Computed values

[DFT-PBEsol] Ca3Au2AgIn3 in P-62m: formation energy = -0.6 eV per atom
[DFT-r2SCAN] V2GaSi in P63/mmc: formation energy = 0.0 eV per atom